r2SCAN+rVV10 run on initially bare Pt(111), after adsorbing 15.0 Cl per nm², 0.80 nm² cell (remark: a rebuilt layer, which a real surface needn't reach; r2SCAN+rVV10's magnetism here may be an artefact) finished: avg. Bader charge of added Cl (bonded to 2 Pt, ≥1 of them > 0.6 Å above it) = -0.28 e, average distance between added Cl and its bonded Pt neighbors (2 in all, at least one more than 0.6 Å above it) = 2.334 angstrom
r2SCAN on r2SCAN+rVV10 geometries run on (111) surface of TiN with a full oxygen overlayer where the next nitrogen layer would lie and hydrogen on every third oxygen atom, Cl atom (in Cl3Hf; bonded to Hf; one of 3 alike) of the adsorbed product of the step O-H* + HfCl4 → O-HfCl3* + HCl, coverage 1.08 × 10¹⁴ cm⁻² (remark: an idealized termination; the product may have lower forms) finished: Cl Bader charge (ground state) = -0.61 e, Bader charge on Cl in the core-hole state, including the charge of the hole = 0.06 e, increase in the adsorbate's Bader electron population with the core hole (an overestimate of the charge transfer) = 0.42, difference between the highest and lowest initial-state Cl 2p3/2 shifts of like atoms = 0.23 eV
PBEsol run on α-In2Se3-like monolayer Ga2S3, at -4% biaxial strain, in a form with sixfold metals and the middle anion centred (AbCaB), on the polar form's lattice (remark: not checked against measurements) finished: E − E_polar = 165.62 meV per 5-atom cell
r2SCAN+rVV10 run on vacuum-separated ZrO2 (001) slab containing 7 cation layers and constructed from the monoclinic structure (space group P21/c), adsorbate-free (remark: not checked against measurements) finished: average bond length in cation layer 1 from the surface (averaged over both surfaces) = 2.067 angstrom, average bond length in cation layer 2 from the surface (averaged over both surfaces) = 2.130 angstrom, average bond length in cation layer 3 from the surface (averaged over both surfaces) = 2.139 angstrom, average bond length in cation layer 4 from the surface (averaged over both surfaces) = 2.140 angstrom
r2SCAN+rVV10//rev-vdW-DF2 run on SiClF3* dissociation to SiF3* + Cl* on Ni-terminated δ-Ni2Si(100) (cell axes ordered b < a < c) (remark: the same calculation in rev-vdW-DF2 missed its lab check) finished: activation barrier relative to the adsorbed reactant = 0.29 eV, E_TS relative to the gas-phase reactant = -0.36 eV
r2SCAN + SOC + Boltzmann transport with a constant mean free path run on orthorhombic Lu1 Pd2 Si1 (Pnma, #62), DFT structure at the r2SCAN level, a axis longest and c shortest (remark: not checked against measurements) finished: transverse ordinary magnetoresistance Δρ/ρ_0 (three-axis mean, B × mean free path = 100 T·nm) = 3.8 %, transverse ordinary magnetoresistance Δρ/ρ_0 (three-axis mean, B × mean free path = 1000 T·nm) = 78 %, longitudinal orbital MR (three-axis average, field × mean free path = 100 T nm) = 1.3 %, longitudinal orbital MR (three-axis average, field × mean free path = 1000 T nm) = 18 %
PBEsol run on (N, F) co-doped rutile TiO2 with 1 N and 1 F on O sites in 16 formula units, lowest arrangement found, stress-free, space group Fmm2, the ideal rutile cell's axes a ≤ b (remark: the same calculation in PBEsol on the r2SCAN+rVV10 structure missed its lab check) finished: optical dielectric constant along the a axis = 7.15, optical dielectric constant along the b axis = 7.15, ε_∞ (E ∥ c) = 8.57
r2SCAN+rVV10 run on Ir_3 on one layer of hexagonal BN (h-BN), lowest-energy flat-lying configuration finished: shortest Ir-Ir bond length in the cluster = 2.37 angstrom, shortest interatomic distance to B in the surface = 2.21 angstrom, net atomic charge summed over the cluster, Bader method = 0.04 e, μ_spin(cluster), Hirshfeld = 3.0 μB, binding energy of the cluster to the surface, relative to the free cluster in the same frozen geometry (positive if bound) = 1.25 eV